DFT results

CaMg2NpO6 (R3, rhombohedral) | r2SCAN shifted to the HSE06 gap | RI at 589 nm (polarization ⊥ c): 2.00 | refractive index at 589 nm for light polarized along c: 1.98
InGeTaS5 (P-1, triclinic) | r2SCAN shifted to the HSE06 gap | refractive index (589 nm, 41° from c): 2.81 | RI at 589 nm (vibration direction 11° from b): 3.44 | refractive index (589 nm, 52° from c): 4.07
Cs4Ag6S5 (P31m, trigonal) | r2SCAN+rVV10 shifted to the HSE06 gap | RI at 589 nm (polarization ⊥ c): 2.22 | refractive index at 589 nm for light polarized along c: 2.14
MgThSe3 (Cmcm, orthorhombic) | r2SCAN shifted to the HSE06 gap | refractive index n along [100] at λ = 589 nm: 3.11 | n (E ∥ b, λ = 589 nm): 2.92 | refractive index at 589 nm for light polarized along c: 3.07
ordered Ba1.5Ca0.5Sn (Ibam, orthorhombic) | r2SCAN shifted to the HSE06 gap | refractive index n along [100] at λ = 589 nm: 3.94 | n (E ∥ b, λ = 589 nm): 4.53 | refractive index at 589 nm for light polarized along c: 3.77
Ca2ZnMoO6 (R3, rhombohedral) | r2SCAN shifted to the HSE06 gap | RI at 589 nm (polarization ⊥ c): 2.32 | refractive index at 589 nm for light polarized along c: 2.28
K2Ce2VS6 (C2/m, monoclinic) | r2SCAN+rVV10 shifted to the HSE06 gap | refractive index n for 589 nm light polarised normal to (001): 2.47 | n (E ∥ b, λ = 589 nm): 3.06 | refractive index n along [100] at λ = 589 nm: 3.19
KBaPdF6 (Cm) | r2SCAN shifted to the HSE06 gap | refractive index (589 nm, 17° from c): 1.63 | n (E ∥ b, λ = 589 nm): 1.71 | refractive index at 589 nm in a direction 17° from the a axis: 1.71
RbLiB2Br8 (R-3) | r2SCAN+rVV10 shifted to the HSE06 gap | RI at 589 nm (polarization ⊥ c): 1.87 | refractive index at 589 nm for light polarized along c: 1.86
Li2Mn3F8 (P-1) | r2SCAN+U shifted to the HSE06 gap | refractive index (589 nm, 53° from c): 1.48 | refractive index (589 nm, 39° from c): 1.48 | refractive index at 589 nm in a direction 23° from the a axis: 1.49
ordered K0.5Na0.5CeBr4 (P2/m, monoclinic) | r2SCAN+U shifted to the HSE06 gap | refractive index at 589 nm in a direction 36° from the a axis: 1.63 | n (E ∥ b, λ = 589 nm): 1.68 | refractive index (589 nm, 39° from c): 1.70
MgV2I6 (C2/m, monoclinic) | r2SCAN+U+rVV10 shifted to the HSE06 gap | refractive index (589 nm, 35° from c): 2.11 | refractive index at 589 nm in a direction 49° from the a axis: 2.18 | n (E ∥ b, λ = 589 nm): 2.18
Li5TcO6 (C2/m, monoclinic) | r2SCAN shifted to the HSE06 gap | refractive index (589 nm, 48° from c): 2.72 | n (E ∥ b, λ = 589 nm): 2.78 | refractive index at 589 nm in a direction 28° from the a axis: 2.85
barium nickel tantalate (P-3m1, trigonal) | r2SCAN+U shifted to the HSE06 gap | RI at 589 nm (polarization ⊥ c): 2.13 | refractive index at 589 nm for light polarized along c: 2.12
C16H24N2NiO10S2 (P-1, triclinic) | r2SCAN+rVV10 shifted to the HSE06 gap | RI at 589 nm (vibration direction 39° from b): 1.54 | refractive index (589 nm, 37° from c): 1.89 | refractive index at 589 nm in a direction 51° from the a axis: 1.99
CaPaUS6 (P-31c, trigonal) | r2SCAN+rVV10 shifted to the HSE06 gap | RI at 589 nm (polarization ⊥ c): 2.72 | refractive index at 589 nm for light polarized along c: 2.43
SrBePF (P4/nmm, tetragonal) | r2SCAN shifted to the HSE06 gap | RI at 589 nm (polarization ⊥ c): 2.72 | refractive index at 589 nm for light polarized along c: 2.39
FeZrSbO6 (P312, trigonal) | r2SCAN+U shifted to the HSE06 gap | RI at 589 nm (polarization ⊥ c): 2.16 | refractive index at 589 nm for light polarized along c: 2.11
LiMgBeH5 (C2/c, monoclinic) | r2SCAN shifted to the HSE06 gap | refractive index at 589 nm in a direction 25° from the a axis: 1.79 | n (E ∥ b, λ = 589 nm): 1.79 | refractive index (589 nm, 50° from c): 1.81
Li2TeCl6 (P-31m) | r2SCAN+rVV10 shifted to the HSE06 gap | RI at 589 nm (polarization ⊥ c): 2.27 | refractive index at 589 nm for light polarized along c: 2.20
LiCa3SbO6 (R-3c, rhombohedral) | r2SCAN shifted to the HSE06 gap | RI at 589 nm (polarization ⊥ c): 1.84 | refractive index at 589 nm for light polarized along c: 1.83
NaTl3Mo2O8 (P-3m1, trigonal) | r2SCAN shifted to the HSE06 gap | RI at 589 nm (polarization ⊥ c): 2.13 | refractive index at 589 nm for light polarized along c: 2.17
RbAg2BiCl6 (R3, rhombohedral) | r2SCAN shifted to the HSE06 gap+SOC | RI at 589 nm (polarization ⊥ c): 2.04 | refractive index at 589 nm for light polarized along c: 2.02
CsBaZnBr5 (C2/c, monoclinic) | r2SCAN+rVV10 shifted to the HSE06 gap | 589 nm index of refraction with vibration direction approximately normal to (100): 1.72 | refractive index (589 nm, 3° from c): 1.73 | n (E ∥ b, λ = 589 nm): 1.74